First-principles data

## OH-terminated α-cristobalite SiO2(101) with 4.9 single Si-OH groups per nm², band of the bend of OH bonded to Si (mixed with the Si-O stretch of OH bonded to Si; motion of the slab's own bonds; the 2nd highest in wavenumber of 3 such; one mode per cell) at the reacting site before the step B-O-H* + HfCl4 → B-O-HfCl3* + HCl (earlier: BCl3 binds at O-H and loses Cl as HCl, then H2O replaces the grafted group's Cl with OH, releasing HCl (twice)), cell area 1.6 nm²
rev-vdW-DF2 results
remark: not checked against measurements
infrared intensity (per cell, field normal to the surface): 17 km/mol